Simulation summary

Within LAK on r2SCAN geometries, an O atom (bonded to 2 In and 2 Zn at 2.01 to 2.32 Å) in a-In-Zn-O (cation ratio In:Zn = 2:1) (non-defective cell, melt-quench realization 1) (remark: such values missed their lab check; a learned potential made the glass) is found to have an electric quadrupole coupling constant C_Q of the O-17 nucleus of 2.51 MHz.
ruthenium oxide (RuO4) (P-43n) was studied in r2SCAN+rVV10//rev-vdW-DF2 (remark: not checked against measurements), where its ΔH_f equals -0.68 eV atom⁻¹. As measured, RuO4 (phase not stated) has a formation enthalpy of -239.3 kJ/mol.
Within PBE0-D3(BJ)//ωB97X-D3(BJ), the gas-phase electron-impact dissociative ionization Si(SiH3)Cl3 + e⁻ → Cl⁺ + Si(SiH3)Cl2 + 2e⁻ (remark: not checked against measurements) is found to have a thermochemical reaction threshold ΔE(0 K) of 17.47 eV.
Within optB88-vdW//rev-vdW-DF2, SiCl2N(C(CH3)(NCH3))(CH3) adsorbed on Sc/Si-terminated ScSi(010) (axes c < a < b) (remark: the same calculation in rev-vdW-DF2 missed its lab check) is found to have a formation energy relative to CH4(g), NH3(g), SiH4(g), HCl(g) and H2(g) of -0.75 eV.
Within r2SCAN ΔSCF on r2SCAN+rVV10 geometries, a C atom (bonded to 2 H, C and In, and to Zn of the surface) of intact adsorbed InEt3 on clean amorphous InGaZnO4 (areal coverage of 0.86 per square nanometer) (remark: not checked against measurements; one small patch, and a learned potential made the glass; at best metastable, as a reacted form is lower) is found to have a core-level C 1s binding-energy shift (relative to C bonded to 2 H, C and In in gaseous InEt3) of 0.36 eV, an initial-state part of the C 1s shift (relative to C bonded to 2 H, C and In in gaseous InEt3) of 1.60 eV and a final-state (screening) part of the C 1s shift (relative to C bonded to 2 H, C and In in gaseous InEt3) of -1.24 eV.
Within rev-vdW-DF2, CH3C(O)NCH2_ads on rhodium (111) is found to have an adsorption-induced change in zero-point energy of 0.05 eV, a Bader net charge Q_ads of -0.47 e, a change in work function due to adsorption of one adsorbate per 1.01 nm² of -1.01 eV and a highest unscaled harmonic adsorbate frequency ω_max of 3070 1/cm.
The reaction BH2* + H* → BH* + H2(g) (elimination from an adsorbed fragment; the group's H leaves with the other site's H) at neighbouring atoms of two dimers in one row (Ge-BH2 and Ge-H) on H-terminated Si(001)-(2×1) except at the reaction site (2.36 nm² simulation cell) was studied in r2SCAN+rVV10 (remark: not checked against measurements; a lower path may exist; other bonds change too; the surface rearranged as it relaxed), where its activation energy equals 2.90 eV.
regular silicon-oxygen bond near the interface of amorphous HfO2 on amorphous SiO2 (1.3 Å into the amorphous SiO2 from interface 1, total charge 0, reaction: Si-O + a free H atom → Si• + H-O) was studied in HSE06 (remark: one path at one site in one model; the bonds that change differ from those named; an end point may not be fully relaxed; not checked against measurements), where its energy of the initial state relative to the neutral site alone and a free H atom equals 0.14 eV.
the elementary step NH2NH* + * → NH2* + NH* on Ir(111) was studied in RPBE//rev-vdW-DF2 (remark: not checked against measurements), where its reaction energy E_rxn, non-interacting separate adsorbates equals -1.03 eV.
Within LAK on r2SCAN geometries, a Ga atom (bonded to 4 O; 3.24 Å from the defect) at interstitial H (charge -1; as H on metal; nearest metals Ga at 1.5 Å, Ga at 2.9 Å, Ga at 2.9 Å, Ga at 3.0 Å and Ga at 3.0 Å) in amorphous Ga2O3 (remark: such values missed their lab check; a learned potential made the glass; usually not the lowest form at this charge; includes a lasting rearrangement of the glass) is found to have a ⁷¹Ga quadrupole coupling constant (C_Q) of 26.0 MHz.
Within ωB97M-V without VV10//ωB97X-D3(BJ), gaseous RuOI2 (name: diiodooxoruthenium) (remark: not checked against measurements; a ground state's spin is unsure) is found to have a static isotropic electronic polarizability α_iso of 17.4 Å3.
the gas-phase dissociation GeHCl → GeCl + H was studied in r2SCAN-D4//ωB97X-D3(BJ) (remark: not checked against measurements), where its bond dissociation energy D_0 equals 2.71 eV.
An O atom (bonded to 1 In and 3 Ga; to 2 In and 2 Ga without the defect; 2.12 Å from the defect) at an O vacancy (charge 0; the missing O was bonded to 1 In and 2 Ga; nearest metals In at 1.6 Å, Ga at 1.7 Å, Ga at 2.1 Å, Ga at 3.5 Å and Ga at 3.7 Å) in amorphous In-Ga-Zn-O (In:Ga:Zn = 1:2:1) was studied in r²SCAN (remark: not checked against measurements; a learned potential made the glass; with the core hole its sign may differ), where its O 1s binding energy shift in the initial-state approximation, relative to the O mean in the pristine film equals 0.03 eV and its initial-state O 1s core-level shift (CLS) from the same atom's binding energy in the pristine structure equals 0.15 eV.
the gas-phase ion-pair formation e⁻ + Rh(EtCp) → Rh⁺ + EtCp⁻ + e⁻ was studied in r2SCAN-D4//ωB97X-D3(BJ) (remark: not checked against measurements; an atom's spin-orbit lowering may be too small), where its thermochemical reaction threshold ΔE(0 K) equals 9.18 eV.
Within LDA, polar orthorhombic (Pca21) HfO2 with Nd on 6.25% of the cation sites and compensating vacancies on 1.56% of the O sites (stress-free, one quasi-random Hf30Nd2O63 cell, lowest unconstrained path found for polarization reversal in 32 formula units) (remark: not checked against measurements) is found to have an energy barrier to polarisation reversal, ΔE_b of 45.3 meV per formula unit.
A Zn atom (bonded to 4 O; 3.65 Å from the defect) (the lower in coupling of 2 such) at an O vacancy holding two H (charge +2; as one H on metal and a hydroxyl; the missing O was bonded to 2 Ga and 2 Zn; nearest metals Ga at 1.8 Å, Zn at 2.6 Å, Zn at 2.9 Å, Ga at 3.0 Å and Zn at 3.1 Å) in a-Ga-Zn-O (cation ratio Ga:Zn = 1:1) was studied in LAK on r2SCAN geometries (remark: such values missed their lab check; a learned potential made the glass), where its C_Q (e²qQ/h) of ⁶⁷Zn equals -30.0 MHz.
Within r2SCAN+rVV10, acetylacetone (enol) adsorbed on fluorinated wurtzite ZnO(10-10), with 11.9 F per nm² (associative (non-dissociative) adsorption at 0.75 nm⁻²) (remark: the surface is metastable, as it has a lower form; at best metastable, as a reacted form is lower in r2SCAN+rVV10; a bond of the surface opens) is found to have a deformation energy of the substrate of 0.74 eV, an adsorbate deformation energy of 0.10 eV, an interaction energy (E_int) of the distorted fragments, adsorbate and surface of -2.15 eV and a nonlocal dispersion contribution to the adsorption energy of -0.37 eV.
A free-standing [110] nanowire (d = 0.6 nm) of intermetallic TiAl (P4/mmm) (indices of the four-atom cell, 5 atoms per repeat, as Al3Ti2, 300 K, current along the wire) was studied in r²SCAN (remark: not checked against measurements; magnetic here, unlike the bulk, perhaps spuriously; another spin state competes), where its G_ball equals 2.57 G₀, its ballistic conductance per unit area equals 0.696 ×10¹⁵ S/m², its ballistic conductance per area normalized to the bulk value equals 0.828, its bulk-normalized conductivity (CRTA, same τ as bulk) equals 0.722 and its majority-spin ballistic conductance fraction G_maj/(G_maj + G_min) equals 58 %.
Within PBEsol (partly with r2SCAN force constants) + T-matrix and Boltzmann transport, Sb(Si) in zincblende CSi (1×10²⁰ cm⁻³ of defects in the +1 charge state, neglecting phonon-carrier scattering) (remark: the same calculation in r2SCAN missed its lab check on dopants that give free carriers; the defect's scattering is probably a little low; may not be converged in the phonon mesh; from a small supercell, whose images affect the defect strongly) is found to have a suppression of the phonon thermal conductivity at 300 K of 60 % and a Δ(1/κ) at 300 K of 3.1 m K/kW.
a slab model of the orthorhombic Pca21 ZrO2 (111) surface (free-standing, 5 cation layers) (polar along c, each face carrying 4 H2O per 46 Å² cell, with 1 H⁺ fewer on the positive face and 1 more on the negative face) was studied in r2SCAN+rVV10 (remark: not checked against measurements), where its average cation–OH bond length for 2-fold coordinated OH on the negative polar surface equals 2.22 angstrom, its mean Bader charge of μ_2-OH on the face at the negative end of the polarization equals -0.71 e, its mean Bader charge of H2O bound to no cations (at the polarization's negative face) equals -0.01 e, its mean bond length ⟨d⟩ between H2O and its 1 cation neighbour on the face with negative bound charge equals 2.35 angstrom and its mean atoms-in-molecules (AIM) charge of H2O linked to 1 cation on the negatively poled face equals 0.00 e.
the reaction W((CH3)3CN)2(N(CH3)2)2* + O* → W((CH3)3CN)2(CH3NCH2)(N(CH3)2)* + OH* on W(110) was studied in harmonic transition-state theory on rev-vdW-DF2 (remark: this method missed its lab check on barriers), where its log10 of the forward reaction rate per site in s⁻¹ at unit coverages and 200 °C equals -3.4, its log10 of the forward reaction rate per site in s⁻¹ at unit coverages and 300 °C equals -0.6, its log10 of the forward reaction rate per site in s⁻¹ at unit coverages and 400 °C equals 1.4 and its log₁₀(k_−1/s⁻¹), reverse step, per site with θ = 1 for each reacting adsorbate, T = 300 °C equals 0.5.
Within PBEsol, off-center substitutional C at the Co site in cobalt silicide (CoSi) (P213) (remark: not checked against measurements) is found to have a formation energy relative to the most stable C site in the extreme Co-rich limit, where a native defect has zero formation energy of 3.23 eV, a formation energy relative to the most stable C site in the extreme Si-rich limit, where a native defect has zero formation energy of 0.00 eV and a formation energy relative to the most stable C site, at the midpoint of the chemical potential range of 1.20 eV.
The reaction H* + H* → H2(g) (recombinative desorption) at neighbouring atoms of two dimers in one row (Si-H and Si-H) on H-covered Si0.25Ge0.75(001)-2×1 (2.51 nm² cell) was studied in rev-vdW-DF2//r2SCAN+rVV10 (remark: not checked against measurements; one random arrangement of the alloy), where its reaction energy including product desorption equals 2.22 eV, its ΔE(ads. products), pre-desorption reaction energy equals 2.15 eV and its E_des (product) equals 0.07 eV.
Within HSE06//r2SCAN+rVV10, the removal of one surface atom as NH3(g) on β-Si3N4(0001) (F: 6.0 nm⁻², NH: 6.0 nm⁻²) plus 1.3 adsorbed HF per nm² (in-plane supercell area: 1.50 nm2) (remark: not checked against measurements; a rebuilt layer, which a real surface needn't reach; an upper bound) is found to have an E_rem, lowest value among the sites found, any ligands sourced from the surface of 1.01 eV.
the aqueous oxidation of the Si-Si bond of Si(OSiH3)(SiH3)2-SiH3 (a cluster model of silicon under its native oxide) by H2O2 (3 additional explicit water molecules, 1 M etchant, stepwise oxidation) was studied in r2SCAN-D4/SMD//B3LYP-D4 (remark: this method missed its lab check; in ωB97M-V/SMD it lies below a neighboring minimum, so is no barrier from that side), where its relative Gibbs free energy of TS1 (Si-O bond forming and 2 H transfers, 25 °C, separated reactants set to zero) equals 68.6 kJ/mol.
A Zn atom (bonded to 3 O; to 4 O without the defect; 1.53 Å from the defect) at an O vacancy (charge 0; the missing O was bonded to 1 In, 1 Ga and 1 Zn; nearest metals Zn at 1.5 Å, Ga at 1.7 Å, In at 2.7 Å, Zn at 3.2 Å and Zn at 3.4 Å) in amorphous In-Ga-Zn-O (In:Ga:Zn = 5:1:6) was studied in r²SCAN (remark: not checked against measurements; a learned potential made the glass; it may ionize in a larger cell; with the core hole its sign may differ), where its Zn 1s binding energy shift in the initial-state approximation, relative to the Zn mean in the pristine film equals 0.38 eV and its initial-state Zn 1s core-level shift (CLS) from the same atom's binding energy in the pristine structure equals 0.42 eV.
Within r²SCAN, an O atom (bonded to 2 In and 1 Ga; 3.15 Å from the defect) at an O vacancy holding two H (charge 0; as two H on metals; the missing O was bonded to 2 In and 1 Ga; nearest metals Ga at 1.9 Å, In at 2.1 Å, In at 2.2 Å, Ga at 3.6 Å and In at 3.7 Å) in a-In-Ga-O (cation ratio In:Ga = 1:1) (remark: not checked against measurements; a learned potential made the glass; with the core hole its sign may differ) is found to have an O 1s binding energy shift in the initial-state approximation, relative to the O mean in the pristine film of 0.28 eV and an initial-state O 1s core-level shift (CLS) from the same atom's binding energy in the pristine structure of -0.10 eV.
NiI2 adsorbed on Ni-terminated δ-Ni2Si(100) (axes b < a < c) was studied in detailed balance with unit sticking on r2SCAN+rVV10//rev-vdW-DF2 (remark: the same calculation in rev-vdW-DF2 missed its lab check on binding energies; some starts fell apart, so it may be short-lived), where its log10 k_des (s⁻¹) at 200 °C equals -30.8, its log10 k_des (s⁻¹) at 300 °C equals -22.4 and its log10 k_des (s⁻¹) at 400 °C equals -16.5.
Within HISS, a Si vacancy near the interface of SiO2 on Si0.75Ge0.25(110) strained to Si (4.5 Å into the Si0.75Ge0.25 from interface 2, at a site bonded to 1 Ge + 3 Si, Fermi level at the VBM of Si0.75Ge0.25, against Si) (remark: one site in one model; not checked against measurements) is found to have a ΔE_f, charge state +1 of 4.05 eV and a ΔE_f, charge state -1 of 4.72 eV.
Within PBEsol on HSE06 geometries, N(O) in rutile O2Sn (P42/mnm) (spin-1 center in the +3 charge state, symmetry close to C1) (remark: this charge is never the stable one) is found to have a sum of N atomic spin populations of 1.12 electrons, a sum of O atomic spin populations of 0.81 electrons and a sum of Sn atomic spin populations of 0.08 electrons.
Within B2GP-PLYP-D3(BJ)//ωB97X-D3(BJ), the gas-phase dissociative ionization e⁻ + AsCl2(NHtBu) → AsCl2 + NHtBu⁺ (rearranged) + 2 e⁻ (remark: not checked against measurements) is found to have a thermochemical reaction threshold ΔE(0 K) of 7.77 eV.
Within r2SCAN+rVV10, the reaction WF6 → WF5* + F* on a-Al2O3 with a surface OH coverage of 7.2 per nm² (1.11 nm² periodic slab model) (remark: this method missed its lab check on barriers; a higher saddle may lie on the way; includes a surface proton's move; one patch of a glass that a learned potential made; other bonds change too; the saddle may be that of another motion; the slab has a lower form) is found to have a transition-state energy relative to the adsorbed state of 0.51 eV.